First-principles data

Ti2Rh intermetallic in I4/mmm, no. 139, -3.6% biaxial strain in the (001) plane, other dimensions held by HISS (remark: doubtful: the average over energy may be far from the value at the Fermi level itself, and can even change the other way) → density of states within about 0.2 eV of the Fermi level 0.304 states/eV per atom
Hf2CuNi in Amm2 by MS0 → density of states within about 0.2 eV of the Fermi level 0.926 states/eV per atom, mean Fermi velocity 2.332 10⁵ m/s
Co2Si (dicobalt silicide) in Fm-3m, no. 225 by HSE06 → density of states within about 0.2 eV of the Fermi level 0.510 states/eV per atom, spin polarisation near the Fermi level -68.88 %, largest spin moment on one atom 0.751 μB
PbGeTe4 in I422, no. 97, +1% biaxial strain in the (001) plane, other dimensions held by r2SCAN+SOC → density of states within about 0.2 eV of the Fermi level 0.130 states/eV per atom, energy relative to the unstrained cell 2.056 meV/atom, mean in-plane stress, positive in tension 1.042 GPa
YScAg4 in C2/m, +1.5% biaxial strain in the (010) plane by r2SCAN → density of states within about 0.2 eV of the Fermi level 0.391 states/eV per atom, energy relative to the unstrained cell 3.099 meV/atom, mean in-plane stress, positive in tension 1.665 GPa
TiSnSe2Te2 in P3m1, no. 156 by HSE06+D3(BJ) → density of states within about 0.2 eV of the Fermi level 0.178 states/eV per atom, shear modulus (Hill average) 20.52 GPa, Young's modulus (Hill average) 52.65 GPa, elastic constant C11 93.97 GPa, elastic constant C12 28.02 GPa, elastic constant C13 21.17 GPa
FeWB4 in Immm by PBEsol+SOC → density of states within about 0.2 eV of the Fermi level 0.556 states/eV per atom, largest spin moment on one atom 2.082 μB, largest orbital moment on one atom, in size 0.013 μB
Ti3ZnAl2 intermetallic in Cmmm, no. 65 by HSE06 → density of states within about 0.2 eV of the Fermi level 0.624 states/eV per atom, shear modulus (Hill average) 60.07 GPa, Young's modulus (Hill average) 154.1 GPa, Poisson's ratio (Hill average) 0.283, longitudinal speed of sound in a polycrystal 6.569 km/s, transverse speed of sound in a polycrystal 3.614 km/s